Computed values

Within r2SCAN meta-GGA, Al5Co2PdTi2 (P4/mbm) is found to have an imaginary part of the dielectric constant due to interband transitions at 0.5 eV of 49, an imaginary part of the dielectric constant due to interband transitions at 0.75 eV of 41, an imaginary part of the dielectric constant due to interband transitions at 1 eV of 48, an imaginary part of the dielectric constant due to interband transitions at 1.25 eV of 39, an imaginary part of the dielectric constant due to interband transitions at 1.5 eV of 33 and an imaginary part of the dielectric constant due to interband transitions at 2 eV of 19.
Pd8Al2Sb (C2/m) was studied in r2SCAN meta-GGA, where its imaginary part of the dielectric constant due to interband transitions at 0.5 eV equals 82, its imaginary part of the dielectric constant due to interband transitions at 0.75 eV equals 41, its imaginary part of the dielectric constant due to interband transitions at 1 eV equals 25, its imaginary part of the dielectric constant due to interband transitions at 1.25 eV equals 23, its imaginary part of the dielectric constant due to interband transitions at 1.5 eV equals 19 and its imaginary part of the dielectric constant due to interband transitions at 2 eV equals 15.
Ga2IrSc4Zn (R-3m) was studied in r2SCAN meta-GGA, where its imaginary part of the dielectric constant due to interband transitions at 3 eV equals 14 and its imaginary part of the dielectric constant due to interband transitions at 5 eV equals 10.
Hf5Sn2 (Cmcm) was studied in r2SCAN meta-GGA, where its imaginary part of the dielectric constant due to interband transitions at 3 eV equals 12 and its imaginary part of the dielectric constant due to interband transitions at 5 eV equals 10.
Rh3CuZn4 (I4/mmm) was studied in r2SCAN meta-GGA, where its imaginary part of the dielectric constant due to interband transitions at 3 eV equals 10 and its imaginary part of the dielectric constant due to interband transitions at 5 eV equals 6.6.
Sc2CoZnC (P4/mmm) was studied in r2SCAN meta-GGA, where its imaginary part of the dielectric constant due to interband transitions at 0.5 eV equals 48, its imaginary part of the dielectric constant due to interband transitions at 0.75 eV equals 32, its imaginary part of the dielectric constant due to interband transitions at 1 eV equals 22, its imaginary part of the dielectric constant due to interband transitions at 1.25 eV equals 19, its imaginary part of the dielectric constant due to interband transitions at 1.5 eV equals 17 and its imaginary part of the dielectric constant due to interband transitions at 2 eV equals 12.
Within r2SCAN+rVV10, AuBi3Pd4Sr2 (P-4m2) is found to have an imaginary part of the dielectric constant due to interband transitions at 0.5 eV of 59, an imaginary part of the dielectric constant due to interband transitions at 0.75 eV of 31, an imaginary part of the dielectric constant due to interband transitions at 1 eV of 26, an imaginary part of the dielectric constant due to interband transitions at 1.25 eV of 16, an imaginary part of the dielectric constant due to interband transitions at 1.5 eV of 14 and an imaginary part of the dielectric constant due to interband transitions at 2 eV of 13.
Within r2SCAN meta-GGA, LaPdPO (P4/nmm) is found to have an imaginary part of the dielectric constant due to interband transitions at 3 eV of 8.1 and an imaginary part of the dielectric constant due to interband transitions at 5 eV of 4.3.